First-principles data

r2SCAN+rVV10 with HSE06 band edges predicts that trigonal Ge2Sb2Te5(0001) contacted by orthorhombic YGe(001) (remark: this method failed a lab check: a barrier's change between two metals on one substrate) has an electron injection barrier of 0.0440 eV and a hole injection barrier of 0.289 eV.
r2SCAN+rVV10 with HSE06 band edges gives Pnnm CaCl2(010) on I-42d CuGaS2(110) a valence band lineup (CaCl2 measured from CuGaS2) of -2.96 eV and a conduction band lineup (CaCl2 measured from CuGaS2) of 1.90 eV.
r2SCAN+rVV10 with HSE06 band edges gives defect chalcopyrite ZnIn2Se4(001) contacted by cubic TiN(100), coincidence cell 2 (remark: this method failed a lab check: a barrier's change between two metals on one substrate) an electron injection barrier of 0.0262 eV and a hole injection barrier of 1.79 eV.
r2SCAN+rVV10 predicts that hexagonal WC(10-10) with a CsCl-type NdCd(100) overlayer has a work of interfacial separation of 3.55 J/m², a shortest distance across the interface of 2.33 Å and a Φ(NdCd) − Φ(WC) of -2.60 eV.